DFT results

We ran r2SCAN+rVV10//rev-vdW-DF2 on the reaction CCHCHCHCC* + O* → CCHCCHCC* + OH* on Ru(10-15) (remark: the same calculation in rev-vdW-DF2 missed its lab check; the barrier may be too low, as DFT didn't follow the whole path; the barrier may be far too high, as the path may not begin at the reactant's lowest pose) and found that its ETS − EIS, with the reactants adsorbed separately as the initial state is 2.44 eV.
When the conversion of adsorbed C5H4Et and one O adatom into the adsorbates cyclo[C(CHCH3)CHCHCHCH] and OH on Mo(110) is calculated with rev-vdW-DF2 (remark: this method missed its lab check), the ETS − EIS, with the reactants adsorbed separately as the initial state is 1.12 eV.
When the reaction IrF2* + H* → IrF* + HF* on Ir(211) precovered with 3.7 N per nm² (A = 1.09 nm²) is calculated with rev-vdW-DF2 (remark: this method missed its lab check on clean surfaces' barriers; an adsorbed state may be short-lived), the ETS − EIS, with the reactants adsorbed separately as the initial state is 0.20 eV.
We ran r2SCAN+rVV10//rev-vdW-DF2 on the elementary step Rh(CH2CHCH2)2* + O* → Rh(CH2CHCH2)* + CH2CH(CH2)O* on Rh(211) (remark: the same calculation in rev-vdW-DF2 missed its lab check; the path may rise further; a much lower path may exist; only an estimate, as no saddle converged; the slab's lower magnetic state isn't used) and found that its ETS − EIS, with the reactants adsorbed separately as the initial state is 2.57 eV.